DFT results

Crystal & Symmetry & Method & Result \\
\hline
MgGaAlS$_{4}$ & I-4, tetragonal & r2SCAN & mean Bader effective charge Q$_{B}$ of Mg 1.68 e; mean Bader effective charge Q$_{B}$ of Ga 1.34 e; mean Bader effective charge Q$_{B}$ of Al 2.34 e; mean Bader effective charge Q$_{B}$ of S -1.34 e \\
Cu7Ag & Pmmm & r2SCAN & mean Bader effective charge Q$_{B}$ of Cu 0.02 e; mean Bader effective charge Q$_{B}$ of Ag -0.13 e \\
VRh3Al2 & P4/mmm & r2SCAN & mean Bader effective charge Q$_{B}$ of V 1.14 e; mean Bader effective charge Q$_{B}$ of Rh -1.78 e; mean Bader effective charge Q$_{B}$ of Al 2.09 e \\
BaNi(CO$_{3}$)$_{2}$ & R-3, rhombohedral & r2SCAN+U & mean Bader effective charge Q$_{B}$ of Ba 1.70 e; mean Bader effective charge Q$_{B}$ of Ni 1.46 e; mean Bader effective charge Q$_{B}$ of C 2.36 e; mean Bader effective charge Q$_{B}$ of O -1.31 e \\
Hf$_{5}$Te$_{4}$ & I4/m, tetragonal & r2SCAN & mean Bader effective charge Q$_{B}$ of Hf 0.99 e; mean Bader effective charge Q$_{B}$ of Te -1.24 e \\
Pd$_{8}$Cu$_{2}$Bi & C2/m, monoclinic & r2SCAN & mean Bader effective charge Q$_{B}$ of Pd -0.16 e; mean Bader effective charge Q$_{B}$ of Cu 0.27 e; mean Bader effective charge Q$_{B}$ of Bi 0.72 e \\
Ta$_{2}$MoGa & P4/mmm, tetragonal & r2SCAN & mean Bader effective charge Q$_{B}$ of Ta 0.61 e; mean Bader effective charge Q$_{B}$ of Mo -0.52 e; mean Bader effective charge Q$_{B}$ of Ga -0.70 e \\
Co$_{2}$AlSi$_{2}$ & P-3m1, trigonal & r2SCAN & mean Bader effective charge Q$_{B}$ of Co -1.35 e; mean Bader effective charge Q$_{B}$ of Al 2.16 e; mean Bader effective charge Q$_{B}$ of Si 0.27 e \\
CoNi$_{4}$Pt$_{7}$ & P-1, triclinic & r2SCAN & mean Bader effective charge Q$_{B}$ of Co 0.67 e; mean Bader effective charge Q$_{B}$ of Ni 0.41 e; mean Bader effective charge Q$_{B}$ of Pt -0.33 e \\
Ta$_{2}$Ru$_{3}$Pt$_{3}$ & Pmmm, orthorhombic & r2SCAN & mean Bader effective charge Q$_{B}$ of Ta 1.64 e; mean Bader effective charge Q$_{B}$ of Ru -0.25 e; mean Bader effective charge Q$_{B}$ of Pt -0.85 e \\
Zr$_{3}$TaFe$_{4}$ & P4/mmm, tetragonal & r2SCAN & mean Bader effective charge Q$_{B}$ of Zr 1.24 e; mean Bader effective charge Q$_{B}$ of Ta 0.79 e; mean Bader effective charge Q$_{B}$ of Fe -1.12 e \\
La4CoRu3Si4 & P-4m2 & r2SCAN & mean Bader effective charge Q$_{B}$ of La 1.24 e; mean Bader effective charge Q$_{B}$ of Co -0.44 e; mean Bader effective charge Q$_{B}$ of Ru -1.05 e; mean Bader effective charge Q$_{B}$ of Si -0.34 e \\